DFT results

An O atom (bonded to 2 In and 1 Ga; 3.04 Å from the defect) at an O vacancy (charge 0; the missing O was bonded to 2 Ga and 1 Zn; nearest metals Ga at 1.4 Å, Ga at 1.5 Å, Zn at 2.8 Å, In at 2.9 Å and In at 3.4 Å) in InGaZnO4 in the amorphous phase was studied in r2SCAN (remark: not checked against measurements; a learned potential made the glass; includes a lasting rearrangement of the glass; with the core hole its sign may differ), where its initial-state O 1s binding-energy shift (relative to its element's mean in the defect-free film) equals -0.45 eV and its initial-state O 1s binding-energy shift (relative to the same atom without the defect) equals 0.08 eV.